amorphous SiO2 with surface densities of 2.1 OSi(CH3)3 and 2.1 OH per nm², Br atom (bonded to Hf; Br-Hf 2.56 Å; one of 2 alike) of intact adsorbed HfBr4, coverage = 0.69/nm2 by r2SCAN+rVV10 (remark: one small patch, and a learned potential made the glass; the surface is metastable, as it has a lower form) → vertical distance above the highest heavy atom of the adsorbate-free surface -0.2 Å
bare bixbyite In2O3(111), F atom (in F5W; bonded to W; F-W 1.83 Å; one of 2 alike) of reacted WF6 (split into F5W (on In and O) and F (on In)), coverage 0.56 per nm² by r2SCAN+rVV10 (remark: other products may be lower) → vertical distance above the highest heavy atom of the adsorbate-free surface 3.4 Å